Simulation summary

When a free pair of neutral barium and thallium atoms (lowest-energy spin-unrestricted solution found) is calculated with scalar-relativistic CCSD(T) (remark: unlike r2SCAN's), the net number of unpaired spins (0.8 Å apart) is 5 and the net number of unpaired spins (1 Å apart) is 3.

We ran scalar-relativistic LDA on an isolated pair of neutral Ti and Se atoms (lowest electronic state found, spin-unrestricted) (remark: unlike r2SCAN's) and found that its net number of unpaired spins (1.1 Å apart) is 2, its net number of unpaired spins (1.4 Å apart) is 0.00, its net number of unpaired spins (1.5 Å apart) is 0.00 and its net number of unpaired spins (1.6 Å apart) is 0.00.

When a free pair of neutral bromine and krypton atoms (lowest-energy spin-unrestricted solution found) is calculated with scalar-relativistic r2SCAN, the net number of unpaired spins (2.2 Å apart) is 1, the net number of unpaired spins (2.4 Å apart) is 1, the net number of unpaired spins (2.6 Å apart) is 1, the net number of unpaired spins (2.8 Å apart) is 1 and the net number of unpaired spins (3 Å apart) is 1.

When an isolated pair of neutral N and As atoms (lowest electronic state found, spin-unrestricted) is calculated with scalar-relativistic r2SCAN (remark: spin-contaminated, so the true ground state's may differ), the net number of unpaired spins (0.45 Å apart) is 0.00.

We ran scalar-relativistic r2SCAN on a free pair of neutral carbon and fluorine atoms (lowest-energy spin-unrestricted solution found) and found that its net number of unpaired spins (0.05 Å apart) is 3, its net number of unpaired spins (0.07 Å apart) is 1, its net number of unpaired spins (0.1 Å apart) is 1, its net number of unpaired spins (0.125 Å apart) is 1, its net number of unpaired spins (0.15 Å apart) is 3 and its net number of unpaired spins (0.2 Å apart) is 3.

We ran scalar-relativistic r2SCAN on a free pair of neutral zinc and zirconium atoms (lowest-energy spin-unrestricted solution found) and found that its net number of unpaired spins (1.3 Å apart) is 4, its net number of unpaired spins (1.4 Å apart) is 4, its net number of unpaired spins (1.5 Å apart) is 4, its net number of unpaired spins (1.6 Å apart) is 4, its net number of unpaired spins (1.8 Å apart) is 4 and its net number of unpaired spins (2 Å apart) is 4.

When a free pair of neutral niobium and cesium atoms (lowest-energy spin-unrestricted solution found) is calculated with scalar-relativistic ωB97M-V (remark: unlike r2SCAN's), the net number of unpaired spins (2.2 Å apart) is 4, the net number of unpaired spins (2.4 Å apart) is 4 and the net number of unpaired spins (2.8 Å apart) is 4.

When a free pair of neutral krypton and iridium atoms (lowest-energy spin-unrestricted solution found) is calculated with scalar-relativistic LDA (remark: unlike r2SCAN's), the net number of unpaired spins (2.4 Å apart) is 1.

We ran scalar-relativistic Hartree-Fock on an isolated pair of neutral C and Cu atoms (lowest electronic state found, spin-unrestricted) (remark: unlike r2SCAN's) and found that its net number of unpaired spins (0.45 Å apart) is 3.

We ran scalar-relativistic CCSD(T) on a free pair of neutral bromine and thallium atoms (lowest-energy spin-unrestricted solution found) (remark: unlike r2SCAN's) and found that its net number of unpaired spins (0.5 Å apart) is 2, its net number of unpaired spins (0.6 Å apart) is 0.00 and its net number of unpaired spins (0.7 Å apart) is 0.00.

We ran scalar-relativistic CCSD(T) on a free pair of neutral manganese and bismuth atoms (lowest-energy spin-unrestricted solution found) (remark: unlike r2SCAN's) and found that its net number of unpaired spins (0.7 Å apart) is 0.00 and its net number of unpaired spins (1.8 Å apart) is 2.

When a free pair of neutral helium and cadmium atoms (lowest-energy spin-unrestricted solution found) is calculated with scalar-relativistic Hartree-Fock (remark: unlike r2SCAN's), the net number of unpaired spins (0.8 Å apart) is 2.